Simulation summary

polar orthorhombic (Pca21) Hf0.5Zr0.5O2 with Ca on 3.12% of the cation sites and W on 3.12% of the cation sites, stress-free, one quasi-random Hf15Zr15CaWO64 cell | PBEsol (remark: not checked against measurements) | calculated energy gap (counting any defect levels) 2.50 eV
layered hexagonal (held flat) AlN with Ca on 16.7% of the cation sites and Si on 16.7% of the cation sites, clamped to the wurtzite phase's (0001) plane at -1% biaxial strain, one quasi-random Al32Ca8Si8N48 cell | HSE06 on r²SCAN+rVV10 geometries (remark: this method missed its lab check) | calculated energy gap (counting any defect levels) 3.07 eV
hexagonal gallium(III) nitride, substitutional Mn on the Ga site complexed with a F interstitial defect, charge -1, spin 2, about Cs symmetry, nucleus: Mn with 1 F at 1.82 Å and 4 N at 1.95 to 2.08 Å, part of the defect and with the most spin | HSE06 (remark: not checked against measurements) | ⁵⁵Mn quadrupole coupling constant CQ 24.7 MHz | η 0.16
wurtzite aluminum nitride (space group #186), antisite Al on the N sublattice, spin magnetic moments of 3 and 2 μB in charge states +1 and 0, respectively | r²SCAN (remark: such energies were too low in their lab check) | vertical optical emission energy, conduction band to defect, charge +1 before capture 1.19 eV | E_abs for electron photoemission to the conduction band from q = 0 (vertical) 2.73 eV | vertical emission energy for radiative hole capture at charge state 0 2.18 eV | Franck-Condon photoionization energy for hole release from charge +1 3.72 eV
HF₂⁻ attack on a Ti(OH)₃-OTi(OH)₃ cluster representing TiO₂ with Ti–O bond rupture in aqueous medium, microsolvated by 6 extra waters, 1 mol/L etchant, metal binds the entering ligand first | ωB97M-V/SMD//B3LYP-D4 (remark: this method missed its lab check; includes the metal's uptake of water; the metal may hold too few waters; forms with a further bridge, which can be much lower, were left out) | G_rel of the product complex (25 °C, reference: infinitely separated reactants) -26.4 kJ/mol
amorphous InGaZnO₄ quenched at 3 K/ps, O atom (bonded to 3 In and 1 Zn; 3.50 Å from the defect) at an O vacancy holding one H (charge -1; as H on metal; the missing O was bonded to 1 In, 1 Ga and 1 Zn; nearest metals Ga at 1.6 Å, In at 1.9 Å, Zn at 1.9 Å, Ga at 3.2 Å and In at 3.5 Å) | r²SCAN (remark: not checked against measurements; a learned potential made the glass; metals trap two of the electrons, and in HSE06 such forms are almost never as stable as charge +1; includes a lasting rearrangement of the glass; without the cell's charged background, about 0.2 eV higher per unit of positive charge; with the core hole its sign may differ) | O 1s binding energy shift without final-state effects, relative to the O average in the defect-free film -0.28 eV | initial-state O 1s core-level binding energy shift relative to the same atom in the defect-free structure -0.30 eV
amorphous In-Ga-O with In:Ga = 3:1, O atom (bonded to 2 In and 1 Ga; 3.34 Å from the defect) at an O vacancy holding one H (charge +1; as H on metal; the missing O was bonded to 3 In and 1 Ga; nearest metals In at 2.1 Å, In at 2.1 Å, Ga at 2.4 Å, In at 2.6 Å and In at 3.6 Å) | r²SCAN (remark: not checked against measurements; a learned potential made the glass; without the cell's charged background, about 0.2 eV higher per unit of positive charge; with the core hole its sign may differ) | O 1s binding energy shift without final-state effects, relative to the O average in the defect-free film -0.26 eV | initial-state O 1s core-level binding energy shift relative to the same atom in the defect-free structure -0.09 eV
one Sb adatom at the triangular-microfaceted B step of the Ag(111) surface | transition-state theory on r²SCAN+rVV10 (remark: this method missed its lab check on barriers; only a scale, as the barrier is under 3 kT) | Γ_hop per path on the terrace at 25 °C 4.1e+11 s⁻¹ | Γ_hop per path on the terrace at 100 °C 5.5e+11 s⁻¹ | Γ_hop per path on the terrace at 250 °C 7.7e+11 s⁻¹ | Γ_hop per path on the terrace at 400 °C 9.3e+11 s⁻¹